Simulation summary

Calculations on the Al–I scission step Al(C5H7O2)I* → Al(C5H7O2)* + I* (C5H7O2 = acetylacetonate) on Al/Ni-terminated NiAl(110) (acac: acetylacetonate) with r2SCAN+rVV10//rev-vdW-DF2 (remark: the same calculation in rev-vdW-DF2 missed its lab check; the saddle has no imaginary mode on a rigid slab; an earlier saddle may be higher) yield an activation barrier from the adsorbed reactant of 0.16 eV.
Calculations on *CH₃CH(CH₃)NCCH₂ → *CH₃C(CH₃)NCCH₂ + *H on NiSi₂(111) (Si-terminated) with optB88-vdW//rev-vdW-DF2 (remark: the same calculation in rev-vdW-DF2 missed its lab check) yield an activation barrier from the adsorbed reactant of 0.92 eV and an energy of the transition state relative to the gas-phase reactant of -1.32 eV.
With RPBE//rev-vdW-DF2, we obtain for the bond-scission step acac(ad) → CH₃C(O)CC(CH₃)O(ad) + H(ad) on the Ir(211) facet (acac: acetylacetonate) an activation barrier from the adsorbed reactant of 0.51 eV.
With RPBE//rev-vdW-DF2, we obtain for CH₃O* dissociation to CH₃* + O* at the (0001) surface of cobalt an activation barrier from the adsorbed reactant of 1.46 eV.
Calculations on the elementary step CHNH* + * → CH* + NH* on Rh(111) with r2SCAN+rVV10//rev-vdW-DF2 (remark: the same calculation in rev-vdW-DF2 missed its lab check; the slab's lower magnetic state isn't used) yield an activation barrier from the adsorbed reactant of 1.02 eV.
Calculations on the reaction C2H5* → C2H4* + H* on Al-terminated RuAl(100) with rev-vdW-DF2 (remark: this method missed its lab check) yield an activation barrier from the adsorbed reactant of 1.22 eV.
With optB88-vdW//rev-vdW-DF2, we obtain for *PF₃ → *PF₂ + *F on CoSi₂(111) (Si-terminated) (remark: the same calculation in rev-vdW-DF2 missed its lab check) an activation barrier from the adsorbed reactant of 0.99 eV and an energy of the transition state relative to the gas-phase reactant of -0.19 eV.
With RPBE//rev-vdW-DF2, we obtain for the reaction Mo(CH2CHCH2)Cp(CO)2* → Mo(cyclo[CCHCHCHCH])(CH2CHCH2)(CO)2* + H* on Mo(110) precovered with 11.4 H per nm² (cell cross-section 1.75 nm^2) (remark: an adsorbed state may be short-lived) an activation barrier from the adsorbed reactant of 1.99 eV.